First-principles data

CsF(110) on top of polar orthorhombic ZrO2(110); r²SCAN+rVV10 with HSE06 band edges; valence band lineup (film measured from the substrate): -1.46 eV; conduction band lineup (film measured from the substrate): 0.380 eV
Fm-3m K2O(110) on F-43m CdTe(110); r²SCAN+rVV10 with HSE06 band edges; valence band lineup (film measured from the substrate): -0.969 eV; conduction band lineup (film measured from the substrate): 0.955 eV
P2/c MgWO4(110) on Fm-3m ZrO2(110); r²SCAN+rVV10 with HSE06 band edges; valence band lineup (film measured from the substrate): -0.741 eV; conduction band lineup (film measured from the substrate): -0.922 eV
P3221 SiO2(10-10) on Pnma YFeO3(110); r²SCAN+rVV10 with HSE06 band edges; valence band lineup (film measured from the substrate): -1.48 eV; conduction band lineup (film measured from the substrate): 2.76 eV
SrCO3(001) on top of ZnGa2O4(111); r²SCAN+rVV10 with HSE06 band edges; valence band lineup (film measured from the substrate): -0.978 eV; conduction band lineup (film measured from the substrate): 1.01 eV
hexagonal GaN(11-20) on top of SeO2(100); r²SCAN+rVV10 with HSE06 band edges; valence band lineup (film measured from the substrate): 2.45 eV; conduction band lineup (film measured from the substrate): 0.627 eV
P42/nmc ZrO2(100) on Pnma SnSe(100); r²SCAN+rVV10 with HSE06 band edges; valence band lineup (film measured from the substrate): -2.90 eV; conduction band lineup (film measured from the substrate): 1.81 eV
Fm-3m HgF2(110) on F-43m ZnSe(110); r²SCAN+rVV10 with HSE06 band edges; valence band lineup (film measured from the substrate): -2.33 eV; conduction band lineup (film measured from the substrate): -2.19 eV
CaZrO3(010) on top of SrTiO3(100); r²SCAN+rVV10 with HSE06 band edges; valence band lineup (film measured from the substrate): -0.464 eV; conduction band lineup (film measured from the substrate): 1.83 eV
monoclinic BiVO4(010) on top of ferroelectric orthorhombic HfO2(100); r²SCAN+rVV10 with HSE06 band edges; valence band lineup (film measured from the substrate): 0.668 eV; conduction band lineup (film measured from the substrate): -2.23 eV
NaBr(100) on top of RbHoSe2(10-11); r²SCAN+rVV10 with HSE06 band edges (remark: 4f levels left out); valence band lineup (film measured from the substrate): -1.91 eV; conduction band lineup (film measured from the substrate): 0.868 eV
t-ZrO2(100) on top of BiGaO3(001), lattice match 3; r²SCAN+rVV10 with HSE06 band edges; valence band lineup (film measured from the substrate): -0.644 eV; conduction band lineup (film measured from the substrate): 2.11 eV